Computed values

According to PBEsol, orthorhombic Lu12AsPS8 in Amm2 (remark: doubtful: the cell and its end members may not have kept one structure) has an E_mix (ref. Lu6AsS4 and Lu6PS4, both Cmcm) of 0.269 meV/atom.